amorphous HfO2 with 6.7 OH per nm², reaction Hf(MeCp)2Me2 → Hf(MeCp)2Me* + Me* (Hf(MeCp)2Me2 = dimethylbis(methylcyclopentadienyl)hafnium), 1.19 nm² cell by rev-vdW-DF2//r2SCAN+rVV10 (remark: not checked against measurements; one patch of a glass that a learned potential made; other bonds change too) -> reaction energy (from the separated reactants to the adsorbed products, with the surface annealed) -0.75 eV
bare molybdenum(110), reaction MoCl5 → MoCl4* + Cl* at a full inhibitor layer of ethanethiol (bound by EtSH → C2H5S* + ½ H2; 5.9 per nm²), less one molecule per cell,, A = 1.54 nm² per cell by rev-vdW-DF2//r2SCAN+rVV10 (remark: not checked against measurements; the inhibitors move aside, over an unknown barrier) -> reaction energy (from the separated reactants to the adsorbed products) -3.47 eV
bare Co(0001), reaction MoO2Cl2 → MoOCl2* + O* at a full inhibitor layer of (dimethylamino)trimethylsilane (bound by SiMe3(NMe2) → SiC5H14N* + ½ H2; 2.0 per nm²), 1.47 nm² cell by r2SCAN+rVV10 (remark: not checked against measurements) -> reaction energy (from the separated reactants to the adsorbed products) -1.84 eV
the reaction Mo(N(CH3)2)(NH3)* → Mo(N(CH3)2)(NH2)* + H* on Mo/N-terminated β-Mo2N(001) by r2SCAN+rVV10//rev-vdW-DF2 (remark: this method puts whole depositions too far uphill) -> reaction energy (each species adsorbed separately) -1.11 eV
the reaction Ru(CH3C(CH2)C(CH2)CH2)* → Ru* + CH3C(CH2)C(CH2)CH2* on Ru/Si-terminated CsCl-type RuSi(110) by r2SCAN+rVV10//rev-vdW-DF2 (remark: this method puts whole depositions too far uphill) -> reaction energy (each species adsorbed separately) 1.26 eV
CH₃NHCH* → CH₃NHC* + H* on W(110) by optB88-vdW//rev-vdW-DF2 (remark: not checked against measurements) -> reaction energy (each species adsorbed separately) -0.58 eV
Ge(100)-(2×1), with one OH and one H on each dimer, and every OH on the same side of the row, reaction O-H* + Hf(NEtMe)4 → O-Hf(NEtMe)3* + HNEtMe (first ligand exchange), 1.28 nm² cell by RPBE//r2SCAN+rVV10 (remark: not checked against measurements) -> reaction energy (from the separated reactants to the separated products) -0.81 eV, reaction energy (from the separated reactants to the separated products, at the best site found) -0.66 eV, reaction energy (from the separated reactants to the adsorbed products, before desorption) 0.23 eV, desorption energy of the gaseous product -1.03 eV
bare Ru(0001), reaction [C6H6N]* + AlMe3 → Me* + [C6H6N]AlMe2* (AlMe3 = trimethylaluminium) at a full inhibitor layer of aniline (bound by aniline → C6H6N* + ½ H2; 1.9 per nm²), 1.57 nm² cell by rev-vdW-DF2//r2SCAN+rVV10 (remark: not checked against measurements) -> reaction energy (from the separated reactants to the adsorbed products) -1.11 eV
the reaction cyclo[CH2CH2CH2CH2CH2CH2CH2CH2]* → cyclo[CH2CH2CH2CH2CH2CH2CH2CH]* + H* on Ir(211) by optB88-vdW//rev-vdW-DF2 (remark: not checked against measurements) -> reaction energy (each species adsorbed separately) -0.54 eV
Al(CH₃)₂Cl* + ScI₃* → Al(CH₃)₂ClI* + ScI₂* on Al₃Sc(111) (Al/Sc termination) by rev-vdW-DF2 (remark: this method puts whole depositions too far uphill) -> reaction energy (each species adsorbed separately) 1.04 eV
amorphous SiO₂ with 4.1 OH/nm², reaction O-H* + O-SiCl3* → (O)2SiCl2* + HCl (later ligand exchange; following O-H* + SiCl4 → O-SiCl3* + HCl; the grafted Si is bonded to one O of the surface), A = 1.45 nm² per surface cell by RPBE//r2SCAN+rVV10 (remark: not checked against measurements; one patch of a glass that a learned potential made) -> reaction energy (to the separated products) 0.17 eV, reaction energy (to the adsorbed products, before desorption) 0.11 eV, desorption energy of the gaseous product 0.06 eV
clean (101̄0) face of GaN, reaction In (adatom) + Ga (top layer) → In (top layer) + Ga (adatom) (an adatom's exchange into the top layer), A = 1.32 nm² per surface cell by RPBE//r2SCAN+rVV10 (remark: not checked against measurements) -> reaction energy 0.91 eV
CH₃OH* → CH₃* + OH* on Si-terminated tetragonal MoSi₂(112) by RPBE//rev-vdW-DF2 (remark: not checked against measurements) -> reaction energy (each species adsorbed separately) -2.29 eV
reaction Ni(tmeda)Cl2* + SiCl3* → Ni(tmeda)Cl* + SiCl4* on Ni-terminated δ-Ni2Si(100) (axes b < a < c), tmeda: tetramethylethylenediamine by RPBE//rev-vdW-DF2 (remark: this method puts whole depositions too far uphill) -> reaction energy (each species adsorbed separately) 0.09 eV
the reaction AlBr2I* → AlBr2* + I* on Al-terminated Al3Ta(110) by rev-vdW-DF2 (remark: this method puts whole depositions too far uphill) -> reaction energy (each species adsorbed separately) 0.30 eV
elementary step Ta(NH₂)Br₂(ad) → TaBr₂(ad) + NH₂(ad) on ε-TaN(101̄1) terminated by N atoms by r2SCAN+rVV10//rev-vdW-DF2 (remark: this method puts whole depositions too far uphill) -> reaction energy (each species adsorbed separately) -0.27 eV